hydroxylated α-Al<sub>2</sub>O<sub>3</sub>(0001) slab carrying 15.3 bridging OH groups per square nanometer of surface, C atom (in C10H14IrO4; bonded to H and 2 C; C-C 1.40 Å) of the adsorbed product of the step O-H* + Ir(acac)3 → O-Ir(acac)2* + Hacac, coverage 0.73 per nm² by PBEsol ΔSCF on r2SCAN+rVV10 geometries (remark: not checked against measurements; the product may have lower forms) -> core-level C 1s binding-energy shift (relative to C bonded to H and 2 C in gaseous Ir(acac)3) -0.89 eV
hydroxylated m-HfO<sub>2</sub>(-111) with terminal and bridging OH coverages of 2.3 and 2.3 nm⁻², C atom (in C5H5Co; bonded to H, 2 C and Co; one of 5 alike) of the adsorbed product of the step O-H* + CoCp2 → O-Co(C5H5)* + CpH, coverage 0.76 per nm² by r2SCAN ΔSCF on r2SCAN+rVV10 geometries (remark: not checked against measurements; the product may have lower forms; less sure, as electrons probably drifted into a level that the hole pulls down; functionals disagree widely) -> C 1s CLS relative to C coordinated to 4 H in an isolated CH<sub>4</sub> molecule -1.54 eV, electronic relaxation part of the carbon 1s XPS shift, referenced to C attached to 4 H in CH<sub>4</sub> vapour -2.77 eV
α-cristobalite SiO<sub>2</sub>(101) with 4.9 Q³ silanols/nm², C atom (in C10H10O3Sc; bonded to H, 2 C and Sc; C-C 1.41 to 1.42 Å, C-Sc 2.45 Å; one of 5 alike) of the adsorbed product of the step O-Sc(C5H5)2* + O3 → O-Sc(C5H5)(C5H5O3)* (earlier: ScCp3 binds at O-H and loses Cp as CpH), coverage 0.61 per nm² by PBEsol ΔSCF on r2SCAN+rVV10 geometries (remark: not checked against measurements; the product may have lower forms) -> core-level C 1s binding-energy shift (relative to C bonded to H, 2 C and Sc in gaseous ScCp3) 0.10 eV